## CoAu5 in P4/mmm
DFT-HSE06 results
DOS within ~0.2 eV of EF: 0.264 states/eV per atom
spin polarisation in the vicinity of the Fermi level: -19.87 %
largest single-site spin moment (m_max): 2.380 Bohr magnetons

## CoPtSi in F-43m
DFT-HSE06 results
DOS within ~0.2 eV of EF: 0.286 states/eV per atom
mean Fermi speed: 10.18 10⁵ m/s

## FeIr8(110) surface in I4/mmm, 11.4 Å thin film
DFT-HSE06 results
DOS within ~0.2 eV of EF: 0.663 states/eV per atom
spin polarisation in the vicinity of the Fermi level: -15.98 %
largest single-site spin moment (m_max): 3.587 Bohr magnetons

## LaAuGe, thin (11-20)-oriented layer, with a thickness of about 9 Å, orientation given in the ordered crystal's own axes
HISS results
DOS within ~0.2 eV of EF: 0.438 states/eV per atom

## MnAu3, (100) film, about 8 Å thick
DFT-PBEsol results
remark: doubtful
DOS within ~0.2 eV of EF: 0.555 states/eV per atom

## Zr6GeBi2(10-10) surface in P-62m, 19.8 Å thin film
r2SCAN+SOC results
DOS within ~0.2 eV of EF: 0.622 states/eV per atom

## MgPd8(100) surface in I4/mmm, 16.5 Å thin film
DFT-HSE06 results
DOS within ~0.2 eV of EF: 0.845 states/eV per atom

## Ti6RhCu in I4/mmm
DFT-PBEsol results
DOS within ~0.2 eV of EF: 0.966 states/eV per atom
G_VRH: 60.23 GPa
Hill-averaged Young's modulus: 158.3 GPa
elastic tensor component C11: 215.3 GPa
elastic tensor component C12: 97.35 GPa
elastic tensor component C13: 121.4 GPa

## VFePt2 in Pmmn
DFT-r2SCAN results
remark: doubtful
DOS within ~0.2 eV of EF: 0.456 states/eV per atom
spin polarisation in the vicinity of the Fermi level: -10.25 %
largest single-site spin moment (m_max): 3.168 Bohr magnetons

## Y2SiSe(10-10) surface in R-3m, 7.0 Å thin film
DFT-r2SCAN results
DOS within ~0.2 eV of EF: 0.574 states/eV per atom

## SrPd2ZnAl(100) surface in I-4m2, 6.3 Å thin film
OFR2 results
DOS within ~0.2 eV of EF: 0.514 states/eV per atom

## HfAuAl(10-10) surface in P-62m, 5.8 Å thin film
DFT-r2SCAN results
DOS within ~0.2 eV of EF: 0.896 states/eV per atom

## Ra2YMoO6(110) surface in Fm-3m, 6.0 Å thin film
DFT-PBEsol results
DOS within ~0.2 eV of EF: 0.575 states/eV per atom

## V2Fe3Al in P4/mmm
DFT-PBEsol results
DOS within ~0.2 eV of EF: 0.837 states/eV per atom
spin polarisation in the vicinity of the Fermi level: 51.46 %
G_VRH: 113.2 GPa
Hill-averaged Young's modulus: 291.6 GPa
elastic tensor component C11: 374.9 GPa
elastic tensor component C12: 162.8 GPa

## Zr2Ta3Ir(10-10) surface in P6_3/mmc, 4.8 Å thin film
DFT-HSE06 results
DOS within ~0.2 eV of EF: 0.901 states/eV per atom

## Y2PdGa(110) surface in P4/mmm, 12.4 Å thin film
r2SCAN+SOC results
remark: doubtful
DOS within ~0.2 eV of EF: 0.635 states/eV per atom